Computed values

crystal, symmetry, functional, remark, result
intermetallic Nb2NiAl3, R-3m, LDA, without LO-TO splitting, maximum zone-center phonon frequency (no LO-TO splitting) 553 cm⁻¹
LaCsSeTe, R3m, r2SCAN, -, bulk modulus 30 GPa
rhodium zinc phosphide Rh4Zn3P, I4/mmm, PBEsol, -, wavenumber of the lowest-lying optical phonon at the Brillouin zone centre (negative if imaginary) 82.19 cm⁻¹
intermetallic Pt5NiZn4, P4/mmm, BEEF-vdW, -, net spin moment 0.10 μ_B/atom